## clean (0001) surface of ruthenium, reaction Ru(C6H6)(chd) → C12H13Ru* + H* (by C-H scission; Ru(C6H6)(chd) = (benzene)(1,3-cyclohexadiene)ruthenium) at a full inhibitor layer of acetic acid (bound by AcOH → C2H3O2* + ½ H2; 7.6 per nm²), 1.57 nm² cell, gas at 10 Pa
transition-state theory on r²SCAN+rVV10 results
remark: not checked against measurements; from a constrained structure, not a true saddle; the final products' energy is unknown; the inhibitors move aside, over an unknown barrier; with estimated vibrations
log10(r_net / s⁻¹) per site at 150 °C, competing reactions neglected: -75.5
log10(r_net / s⁻¹) per site at 250 °C, competing reactions neglected: -61.3
log10(r_net / s⁻¹) per site at 350 °C, competing reactions neglected: -51.6

## cubic carbon (C) (Fd-3m), interstitial Pd atom
DFT-HSE06 results
closest palladium–carbon distance, charge state +2: 1.80 Å
closest palladium–carbon distance, charge state +1: 1.79 Å
closest palladium–carbon distance, charge state 0: 1.81 Å
closest palladium–carbon distance, charge state -1: 1.80 Å
closest palladium–carbon distance, charge state -2: 1.80 Å

## α-quartz silicon(IV) oxide, substitutional C impurity at the Si site complexed with an interstitial Cu atom, in its lowest form at each charge
HSEsol results
remark: the supercell may bias an open shell's anisotropy; not checked against measurements
algebraically smallest eigenvalue of Pij, the elastic dipole tensor, in the 0 charge state (positive if the crystal expands): -3.7 eV
intermediate principal elastic dipole component, charge 0 (sign convention: positive = expansive): 7.5 eV
largest eigenvalue of the defect force-dipole tensor at charge 0 (positive when the defect expands the lattice): 11.0 eV

## rearranged form of bare monoclinic HfO2(001), recoil ejection of O from the surface, kick 25° from the outward normal at a random open azimuth to the O atom, which has 2 O-Hf bonds to the surface and is outermost, 1.06 nm² cell at 0 K, one trajectory after a recoil of 10.83 eV
r²SCAN molecular dynamics results
peak restoring force on O: 6.14 eV/Å
O rise at F_max: 0.80 Å
exit angle relative to the surface normal as the oxygen breaks free: 47 degrees
E∥ of O as it clears the surface: 0.59 eV
lattice kinetic energy as the departing O atom clears the slab: 0.12 eV
Δr_max of the slab atoms as the ejected O comes clear: 0.19 Å